Simulation summary

When a (001)-oriented surface of ScSbO4 (space group P2_1/c, no. 14) (slab thickness = 10.5 Å) is calculated with SCAN+rVV10 (remark: doubtful: it includes the strain energy of another functional's geometry), the surface energy is 1.74 J/m². When potassium on the rubidium site (8-fold site) in Rb3MgH5 (space group I4/mcm, no. 140) (site fraction 1/12) is calculated with LDA, the calculated widest gap near the Fermi level is 2.710 eV and the calculated gap between filled and empty levels is 2.710 eV.